MgCo4Ge6 in I-42m, (001) surface, 12.9 Å film | DFT-LDA | electron work function: 4.9 eV
Fe2O3 in R-3c, (10-11) surface, 7.8 Å film | BEEF-vdW | theoretical energy band gap: 0.0 eV; vs measured: bulk Fe2O3 (α, R-3c): band gap = 2.2 eV (pure)
2H-MoS2, Mo-site Ir (Ir_Mo), 1 in 8 | vdW-DF-cx | theoretical largest spacing between adjacent energy levels near the Fermi level: 0.204 eV | theoretical occupied-unoccupied gap: 0.000 eV
ThSe2Cl2 in C2/m, sheet, 3 layers | r²SCAN+D3(BJ) | hole eff. mass (directional harmonic avg.): 2.940 m_e
Hf4ZrN4 in I4/m, No. 87, neutral Hf-on-Zr antisite (Hf_Zr), 36-atom cell | r2SCAN meta-GGA | DOS within ~0.4 eV of EF: 0.372 states/eV per atom
Ag5Cu in Amm2 | DFT-LDA | DOS within ~0.4 eV of EF: 0.275 states/eV per atom
Y4AuGaO in P21/m, No. 11, neutral Au-on-Ga antisite (Au_Ga), 28-atom cell, from the pure elements | PET-MAD-S 1.6 (machine-learned potential) | formation enthalpy: -0.2 eV
(100) stannite-type Cu2CdSiTe4 surface, 15.2 Å film | rVV10 | E_vac − E_VBM: 5.3 eV